With r²SCAN, we obtain for Nb substituted at the Ti position in non-crystalline Ti47N33O20 (sample mean, one value per site) (remark: not checked against measurements; a learned potential made the glass; sites were chosen for an easy hop of the host's atom) a defect-pair binding energy with a neighbouring V_Ti (positive: attractive, negative: repulsive) of 0.00 eV, a migration barrier into a neighboring Ti vacancy of 1.20 eV and a vacancy-mechanism activation energy referenced to Ti self-diffusion, ΔE_m − E_b with E_b positive for attraction of 0.28 eV. Calculations on Si substituted at the Ti position in non-crystalline Ti42Si8N50 (sample mean, one value per site) with PBEsol on r2SCAN geometries (remark: not checked against measurements; a learned potential made the glass; only 2 sites gave a value; sites were chosen for an easy hop of the host's atom) yield a defect-pair binding energy with a neighbouring V_Ti (positive: attractive, negative: repulsive) of 0.72 eV and a vacancy-mechanism activation energy referenced to Ti self-diffusion, ΔE_m − E_b with E_b positive for attraction of -0.24 eV.